First-principles data

When the reaction O-H* + Hf(MeCp)2Me2 → O-Hf(MeCp)2Me* + CH4 (Hf(MeCp)2Me2 = dimethylbis(methylcyclopentadienyl)hafnium) on amorphous SiO2 with a methylated surface, used as a model of SiOCH, having 2.8 Si-CH3 and 1.4 OH per square nanometer (10 Pa gas pressure, 1.45 nm² cell) is calculated with transition-state theory on ωB97M-V//r2SCAN+rVV10 (remark: r2SCAN+rVV10 missed its lab check on sticking probabilities; one patch of a glass that a learned potential made; the slab may have a lower form), the log10 of the site-normalised net rate (s⁻¹) at 150 °C, parallel reactions not considered is 1.9, the log10 of the site-normalised net rate (s⁻¹) at 250 °C, parallel reactions not considered is 1.0, the log10 of the site-normalised net rate (s⁻¹) at 350 °C, parallel reactions not considered is 0.4 and the log10 of the site-normalised net rate (s⁻¹) at 450 °C, parallel reactions not considered is 0.0. When the reaction C4H7O2* + H2 → nPrCOOH + H* at a full inhibitor layer of butanoic acid (bound by nPrCOOH + NH2* → C4H7O2* + NH3; 4.3 per nm²) on amorphous Si3N4 with 4.3 NH2 and 4.3 NH per nm² (1.16 nm² cell, gas at 10 Pa) is calculated with transition-state theory on optB88-vdW//r2SCAN+rVV10 (remark: r2SCAN+rVV10 missed its lab check on layers' densities and losses; its edge-sharing tetrahedra may be unusually reactive; one patch of a glass that a learned potential made; the loss may only thin the layer; the slab has a lower form), the log10 of the site-normalised net rate (s⁻¹) at 150 °C, parallel reactions not considered is -20.2, the log10 of the site-normalised net rate (s⁻¹) at 250 °C, parallel reactions not considered is -15.9, the log10 of the site-normalised net rate (s⁻¹) at 350 °C, parallel reactions not considered is -13.0 and the log10 of the site-normalised net rate (s⁻¹) at 450 °C, parallel reactions not considered is -10.9. We ran transition-state theory on optB88-vdW//r2SCAN+rVV10 on the reaction Ru(tmm)(CO)3 → Ru(tmm)(CO)2* + CO* (Ru(tmm)(CO)3 = tricarbonyl(trimethylenemethane)ruthenium) at a full inhibitor layer of isopropanol (bound by iPrOH → C3H7O* + ½ H2; 3.8 per nm²), less one molecule per cell, on bare Ru(0001) (1.57 nm² cell, gas at 10 Pa) (remark: not checked against measurements; an unconfirmed saddle; the inhibitors move aside, over an unknown barrier; the product can fall back, so it assumes a further step that takes 1 s; with estimated vibrations) and found that its log10 of the site-normalised net rate (s⁻¹) at 150 °C, parallel reactions not considered is 0.8, its log10 of the site-normalised net rate (s⁻¹) at 250 °C, parallel reactions not considered is 0.7 and its log10 of the site-normalised net rate (s⁻¹) at 350 °C, parallel reactions not considered is 0.5. We ran transition-state theory on rev-vdW-DF2//r2SCAN+rVV10 on the reaction MoCp2H2 → C10H11Mo* + H* (by C-H scission; MoCp2H2 = bis(cyclopentadienyl)dihydridomolybdenum) at a full inhibitor layer of acetic acid (bound by AcOH → C2H3O2* + ½ H2; 7.4 per nm²), less one molecule per cell, on bare W(110) (1.48 nm² cell, gas at 10 Pa) (remark: not checked against measurements; a higher saddle may lie on the way; a product has no bond to the surface, and might desorb; with estimated vibrations) and found that its log10 of the site-normalised net rate (s⁻¹) at 150 °C, parallel reactions not considered is -36.4, its log10 of the site-normalised net rate (s⁻¹) at 250 °C, parallel reactions not considered is -29.6 and its log10 of the site-normalised net rate (s⁻¹) at 350 °C, parallel reactions not considered is -25.0. We ran transition-state theory on optB88-vdW//r2SCAN+rVV10 on the reaction MoCl5 → MoCl4* + Cl* at a full inhibitor layer of benzotriazole (bound by benzotriazole + OH* → C6H4N3* + H2O; 3.6 per nm²) on amorphous Al2O3 surface bearing 7.2 OH groups per nm² (10 Pa gas pressure, 1.11 nm² cell) (remark: not checked against measurements; a structure isn't fully relaxed; from a constrained structure, not a true saddle; one patch of a glass that a learned potential made; the final products' energy is unknown; the slab has a lower form; the top may be a constrained point on the way into the layer; with estimated vibrations) and found that its log10 of the site-normalised net rate (s⁻¹) at 250 °C, parallel reactions not considered is -30.5, its log10 of the site-normalised net rate (s⁻¹) at 400 °C, parallel reactions not considered is -24.3 and its log10 of the site-normalised net rate (s⁻¹) at 550 °C, parallel reactions not considered is -20.3. When the reaction Ru(dmbd)(CO)3 → Ru(dmbd)(CO)2* + CO* (Ru(dmbd)(CO)3 = tricarbonyl(2,3-dimethylbutadiene)ruthenium) at a full inhibitor layer of acetylacetone (enol) (bound by Hacac → C5H7O2* + ½ H2; 2.7 per nm²) on clean Cu(111) surface (10 Pa gas pressure, 1.48 nm² cell) is calculated with transition-state theory on r2SCAN+rVV10 (remark: not checked against measurements; the inhibitors move aside, over an unknown barrier; the product can fall back, so it assumes a further step that takes 1 s; with estimated vibrations), the log10 of the site-normalised net rate (s⁻¹) at 150 °C, parallel reactions not considered is -18.9, the log10 of the site-normalised net rate (s⁻¹) at 250 °C, parallel reactions not considered is -18.5 and the log10 of the site-normalised net rate (s⁻¹) at 350 °C, parallel reactions not considered is -18.1. We ran transition-state theory on HSE06-D3(BJ)//r2SCAN+rVV10 on the reaction O-[C3H9Si]* + Ru(EtCp)2 → O-Ru(EtCp)* + [C3H9Si]EtCp (Ru(EtCp)2 = bis(ethylcyclopentadienyl)ruthenium) at a full inhibitor layer of (dimethylamino)trimethylsilane (bound by SiMe3(NMe2) + H* → SiC3H9* + C2H7N; 2.7 per nm²), less one molecule per cell, on amorphous WO3 with 4.1 × 10¹⁴ OH/cm² (model of W native oxide) (10 Pa gas pressure, 1.46 nm² cell) (remark: not checked against measurements; from a constrained structure, not a true saddle; one patch of a glass that a learned potential made; the final products' energy is unknown; with estimated vibrations) and found that its log10 of the site-normalised net rate (s⁻¹) at 150 °C, parallel reactions not considered is -60.9, its log10 of the site-normalised net rate (s⁻¹) at 250 °C, parallel reactions not considered is -49.5 and its log10 of the site-normalised net rate (s⁻¹) at 350 °C, parallel reactions not considered is -41.7. We ran transition-state theory on r2SCAN+rVV10 on the reaction [C6H5N]H* + HfCl4 → [C6H5N]HfCl3* + HCl at a full inhibitor layer of aniline (bound by aniline → C6H6N* + ½ H2; 2.0 per nm²) on clean Co(0001) surface (10 Pa gas pressure, 1.47 nm² cell) (remark: not checked against measurements; from a constrained structure, not a true saddle; the separated products may be too high; the true top may be higher; with estimated vibrations) and found that its log10 of the site-normalised net rate (s⁻¹) at 150 °C, parallel reactions not considered is -8.1, its log10 of the site-normalised net rate (s⁻¹) at 250 °C, parallel reactions not considered is -4.0 and its log10 of the site-normalised net rate (s⁻¹) at 350 °C, parallel reactions not considered is -1.3.